Computed values

- Fm-3m LaBi(100)/P-6m2 WC(10-10) interface: r2SCAN+rVV10 work of separation 1.84 J/m², shortest distance across 2.45 Å, contact potential -1.71 eV
- P-3m1 Pr2O2S(0001)/Fd-3m Si(111) interface, coincidence cell 2: r2SCAN+rVV10 shortest distance across 1.69 Å
- rhombohedral ordered Ba0.5Sr0.5Pb3 (R3m): r²SCAN density 9.15 g/cm³, energy above competing phases 11 meV/atom, cohesive energy 3.06 eV/atom, states at Fermi level 0.21 per eV per atom
- film of P-4m2 AlInP2(100) [zincblende (110)] on Fm-3m LaP(100): r2SCAN+rVV10 with HSE06 band edges valence offset (film less substrate) -0.519 eV, conduction offset (film less substrate) 1.59 eV
- tetragonal AlTiN2 (P4/mmm): r²SCAN mass that the first step takes up as Cu 130.4 %
- P6_3/mmc Na3Sb(0001)/Pnma MoO3(100) interface: r2SCAN+rVV10 work of separation 0.997 J/m², shortest distance across 2.30 Å, interface dipole -3.63 eV
- film of P-4m2 InGaSb2(100) [zincblende (110)] on I-42d AgGaTe2(101): r2SCAN+rVV10 with HSE06 band edges valence offset (film less substrate) 0.496 eV, conduction offset (film less substrate) -0.451 eV
- P42/mnm IrO2(110) on Fm-3m LiBr(100): r2SCAN+rVV10 with HSE06 band edges (remark: this method failed a lab check: a barrier's change between two metals on one substrate) electron barrier 3.97 eV, hole barrier 2.16 eV
- PtGe2/Si(111) interface: r²SCAN interface energy 0.608 J/m²
- Fm-3m Al(111)/Pn-3m Cu2O(111) interface: r2SCAN+rVV10 shortest distance across 1.79 Å, interface dipole -0.484 eV
- monolayer MoTe2 on Ir(110): r2SCAN+rVV10 with HSE06 band edges (remark: this method failed a lab check: a barrier's change between two contacts, against spectra) electron barrier 0.752 eV, hole barrier 0.624 eV
- Fm-3m Al(111)/R-3m GeSb2Te4(0001) interface: r2SCAN+rVV10 (remark: this method failed a lab check: work of separation) work of separation 0.534 J/m²